## gallium aluminum arsenide (GaAl<sub>2</sub>As<sub>3</sub>) (space group No. 156), (11-20) surface, 10.1 Å film
LDA results
ionization potential (IP): 5.39 eV

## 3R-InAgO<sub>2</sub>, (11-20) surface, 8.2 Å film
GGA-PBEsol results
ionization potential (IP): 5.08 eV

## ordered InTe<sub>0.5</sub>Se<sub>0.5</sub> (space group No. 156), freestanding sheet, 2 layers
PBEsol+D3 results
ionization potential (IP): 5.23 eV

## yttrium scandium indium nitride (YSc<sub>2</sub>In<sub>2</sub>N<sub>5</sub>) (space group No. 44), (010) surface, 4.7 Å film
GGA-PBE results
ionization potential (IP): 3.85 eV

## InI (space group Cmcm), (001) surface, 9.4 Å film
BLYP results
ionization potential (IP): 4.93 eV

## titanium ruthenium telluride (TiRuTe) (space group No. 216), (110) surface, 4.3 Å film
r²SCAN results
ionization potential (IP): 4.07 eV

## zinc oxide (ZnO), film with its surfaces parallel to the (110) planes, about 10 Å thick
HSE06@PBE results
ionization potential (IP): 7.50 eV

## LiSi<sub>2</sub>N<sub>3</sub> (space group No. 36), (110) surface, 9.2 Å film
r²SCAN results
ionization potential (IP): 5.66 eV

## ordered AlP<sub>0.5</sub>As<sub>0.5</sub> (space group No. 160), (11-20) surface, 9.9 Å film
GGA-PBEsol results
ionization potential (IP): 5.49 eV

## indium scandium aluminum oxide (InScAl<sub>2</sub>O<sub>6</sub>) (space group No. 14), (001) surface, 10.3 Å film
PBEsol0 results
ionization potential (IP): 8.56 eV

## galena (PbS), (001) surface, 15.0 Å film
AM05 results
ionization potential (IP): 4.25 eV
measured: PbS (Fm-3m): ionisation energy 5 eV (photoemission threshold)

## aluminum indium arsenide (AlIn<sub>5</sub>As<sub>6</sub>) (space group No. 8), (010) surface, 19.1 Å film
RPBE results
ionization potential (IP): 4.75 eV